Formula  Symmetry  Functional  Result  experiment
B2 CsF  -  r²SCAN+rVV10  density 5.42 g/cm³; energy above competing phases 50 meV/atom; cohesive energy 3.70 eV/atom  CsF (Fm-3m): density = 4.64 g/cm³ (single crystal), cohesive energy = 164.5 kcal/mol
B4 Cr4 Zn1  Immm  r2SCAN  net moment 0.0 μB per atom  -
Mo6 Na1 S6 Se2  R3̄  r2SCAN  spin polarisation of the current, negative for the minority spin 28 %; lowest plasma frequency of any direction 1.42 eV; highest plasma frequency of any direction 1.45 eV; resistivity times mean free path 45.3 10⁻¹⁶ Ω m²; resistivity times mean free path, along the best axis 44.9 10⁻¹⁶ Ω m²; resistivity times mean free path, along the worst axis 45.4 10⁻¹⁶ Ω m²  -
Se4 Ta1 Ti1  P2/m  optB86b-vdW  energy of formation -1.0 eV per atom  -